* SrZnC2O6 (R-3), S_O, 4.17% S: GW (G0W0 from PBEsol) computed largest E_g near the Fermi energy 6.048 eV, computed ε(lowest unoccupied) − ε(highest occupied) 6.048 eV
* Cu2Al3 (P-3m1), As_Cu, 1 in 12: r²SCAN unit cell dimension a 4.098 Å, c-axis length 5.167 Å, doped-site bond distance d_avg, averaged over the 11 nearest neighbours 2.898 Å, ΔV_atom/V_atom 3.343 %
* Cr4Al (110) surface (I4/m), 9.0 Å film: r²SCAN work function Φ 3.91 eV
* A15 V3Al: HISS density of states within about 0.4 eV of the Fermi energy 0.560 states/eV per atom, spin polarisation in the vicinity of the Fermi level -31.71 %, largest local spin magnetic moment μ_spin 0.614 μ_B
* Ti2Pd2Ag, film, in (100) orientation,, about 15 Å thick (on the ordered crystal's own axes), with Cu for the outermost Pd: r²SCAN computed energy band gap 0.00 eV
* Rb2SbF5 (Cmcm), (001) surface, 10.2 Å film: r2SCAN+D4 CBM depth below vacuum 1.48 eV
* Zr2NbSe6, Te substituting for Se (next to 1 Nb and 2 Zr) in a sheet, 1 in 18: rev-vdW-DF2 density of states within about 0.4 eV of the Fermi energy 0.462 states/eV per atom
* trigonal Li2ZrF6 (10-10) surface, 12.9 Å film: r2SCAN+rVV10 CBM depth below vacuum 1.82 eV